DFT results

PbSnSSe [R3m], +2% biaxial strain in the (0001) plane, other dimensions held; PBEsol; strain energy E_s 7.371 meV per atom; half-trace of the in-plane stress tensor (compression negative) 2.360 GPa
rock-salt AgBr, (111)-plane biaxial strain: -1%; PBEsol; strain energy E_s 0.507 meV per atom; half-trace of the in-plane stress tensor (compression negative) -0.357 GPa